DFT results

Calculations on orthorhombic CdSbSnI (Pmmn) (at a pressure of 1.5 GPa) with DFT-LDA yield a V/N of 28.0 Å³/atom.
Calculations on tetragonal TaZrN$_{2}$ (P4/mmm) with DFT (PBE) (remark: doubtful) yield an average Fermi velocity of 9.156 10⁵ m/s.
Calculations on trigonal CdBrI (P3m1) with optB88-vdW yield an elastic tensor component C$_{33}$ of 23.08 GPa and an elastic tensor component C$_{44}$ of 5.86 GPa.
With DFT (PBEsol), we obtain for rhombohedral ordered Ga$_{0.2}$Al$_{0.8}$As (R3m) (using the GaAl$_{4}$P$_{5}$ cell parameters) an ε$_{s}$ of 11.2.
With rSCAN, we obtain for rhombohedral RhCo (R$\bar{3}$m) (at a pressure of 4.5 GPa) an electronic density of states near the Fermi level (within about 0.2 eV) of 1.053 states/eV per atom, an average Fermi velocity of 4.173 10⁵ m/s, a spin polarisation in the vicinity of the Fermi level of -60.23 % and a largest on-site spin moment of 2.088 μ_B.
With PBE+D3(BJ), we obtain for monoclinic ordered Hf$_{0.5}$Zr$_{0.5}$TaS$_{4}$ (P2/m) (under uniaxial strain of -3% in the [010] direction) a maximum first-shell bond length around sulfur of 2.553 angstrom and an average transverse strain of 0.447 %.
Calculations on orthorhombic Au$_{3}$Cu$_{3}$Sn$_{2}$ (Amm2) (shear strain of +2.25% between the [001] and [100] directions) with r2SCAN meta-GGA yield an electronic density of states near the Fermi level (within about 0.2 eV) of 0.244 states/eV per atom.
Calculations on trigonal NbMoN$_{2}$ (P$\bar{3}$m1) with PW91 yield an electronic density of states near the Fermi level (within about 0.2 eV) of 0.400 states/eV per atom.
With DFT (PBE), we obtain for Al3AsSb2 (I-4m2) a V/N of 27.8 Å³/atom.
Calculations on a two-dimensional crystal of PbBrI with DFT (PBEsol) (remark: doubtful) yield a valence band maximum below the vacuum level of 6.50 eV.
Calculations on monoclinic V$_{5}$P$_{4}$Br$_{4}$ (Cm) (under biaxial strain of -1% in the (001) plane) with DFT (PBE) yield an electronic density of states near the Fermi level (within about 0.4 eV) of 0.581 states/eV per atom, a strain energy of 1.248 meV/atom and an average of the two in-plane principal stresses (tension taken as positive) of -0.998 GPa.
As measured, InSb (F-43m) has a formation enthalpy of -30.5 kJ/mol, or -0.158 eV/atom (298.15 K). Calculations on wurtzite InSb with DFT (PBE) yield an E$_{form}$ of -0.12 eV per atom.
With PET-OMat-S (machine-learned potential), we obtain for tetragonal ordered Ga$_{0.75}$Al$_{0.25}$As (P$\bar{4}$m2) ((001) in-plane biaxial strain of +2%, no out-of-plane cell relaxation) a min. optical phonon freq. at Γ (imag. as negative) of 66.17 cm^-1.
With PET-MAD-S 1.6 (machine-learned potential), we obtain for monoclinic La$_{5}$N$_{4}$Sb (C2/m) a modulus of rigidity (Hill average) of 39.35 GPa and a VRH-averaged elastic modulus E of 99.91 GPa.
With DFT (PBE), we obtain for tetragonal GaAl$_{2}$As$_{3}$ (I$\bar{4}$m2) (under biaxial strain of -1% in the (001) plane) a strain energy of 1.666 meV/atom and an average of the two in-plane principal stresses (tension taken as positive) of -1.108 GPa.
With DFT (PBEsol), we obtain for a sheet of Bi2Se3 an average in-plane Young's modulus of the sheet of 61.94 N/m.
Calculations on SrSc2TiO6 (R32) with r2SCAN meta-GGA (remark: doubtful) yield a m$_{h}$* (harmonic average over directions) of 1.681 m_e.
Calculations on tetragonal Co$_{2}$NiIn (I4/mmm) (under biaxial strain of -1.2% in the (001) plane) with PET-OMat-S (machine-learned potential) yield a strain energy of 2.109 meV/atom and an average of the two in-plane principal stresses (tension taken as positive) of -2.166 GPa.
Calculations on hexagonal Ta$_{2}$CrN$_{3}$ (P$\bar{6}$2m) (at a pressure of 6 GPa) with DFT (PBEsol) yield an electronic density of states near the Fermi level (within about 0.2 eV) of 0.310 states/eV per atom, a spin polarisation in the vicinity of the Fermi level of 60.79 % and a largest on-site spin moment of 1.587 μ_B.
Calculations on tetragonal TaMo$_{2}$ (I4/mmm) with DFT-LDA yield a V/N of 15.7 Å³/atom.
Calculations on ZnIr₂B₂ (I4/mmm) (biaxially strained by -3.6% in the (001) plane, cell otherwise fixed) with DFT (PBE) yield a min. optical phonon freq. at Γ (imag. as negative) of 140.7 cm^-1.
Calculations on hexagonal CrP$_{2}$ (P6/mmm) with SCAN (remark: not the ground state; doubtful: it includes the strain energy of another functional's geometry) yield an E$_{form}$ of 0.59 eV per atom.
Calculations on tetragonal Sc$_{2}$AlN$_{3}$ (I$\bar{4}$m2) with DFT-LDA yield a m$_{e}$* of 0.63 m_e.
Calculations on Mo2CoNiP2 (P-62m) (+3% shear strain between [0001] and [1-100]) with SevenNet-0 (machine-learned potential) yield a strain energy of 0.605 meV/atom and a shearing stress of 0.981 GPa.
With DFT (PBEsol), we obtain for orthorhombic ordered Sn$_{0.5}$Ge$_{0.5}$Se$_{0.5}$Te$_{0.5}$ (Amm2) ((001) in-plane biaxial strain of -2.25%, no out-of-plane cell relaxation) a computed band gap of 0.00 eV.
With DFT (PBE), we obtain for a two-dimensional crystal of MnFeTe$_{2}$ (-2% in-plane uniaxial strain perpendicular to the shortest lattice vector) an electronic density of states near the Fermi level (within about 0.2 eV) of 0.598 states/eV per atom, a spin polarisation in the vicinity of the Fermi level of 51.16 % and a largest on-site spin moment of 2.006 μ_B.
Calculations on orthorhombic PdNiSi$_{2}$ (Pmc2$_{1}$) (under biaxial strain of +2% in the (100) plane) with DFT (PBEsol) yield a V/N of 13.2 Å³/atom.
With MACE-MPA-0 (machine-learned potential), we obtain for monoclinic ordered Zr$_{0.25}$Ti$_{0.75}$MoSi$_{2}$ (C2) (remark: doubtful: it relaxed to a cell whose proportions differ from the given one's by over 8%; without LO-TO splitting) a top zone-centre optical mode of 326 cm^-1.
With DFT (PBE), we obtain for tetragonal Na$_{2}$PbNP (P4/mmm) an electronic density of states near the Fermi level (within about 0.2 eV) of 1.084 states/eV per atom.
With r2SCAN meta-GGA, we obtain for delta-Al$_{3}$Ni$_{2}$ (P$\bar{3}$m1) an electronic density of states near the Fermi level (within about 0.2 eV) of 0.243 states/eV per atom.
With SevenNet-0 (machine-learned potential), we obtain for monoclinic YLaSi$_{2}$O$_{7}$ (C2) a bulk modulus of 122 GPa.
Calculations on monoclinic ordered Hf$_{0.25}$Ti$_{0.75}$O$_{2}$ (P2/m) (under biaxial strain of -2.4% in the (001) plane) with PET-MAD-S 1.6 (machine-learned potential) yield a strain energy of 12.46 meV/atom and an average of the two in-plane principal stresses (tension taken as positive) of -7.555 GPa.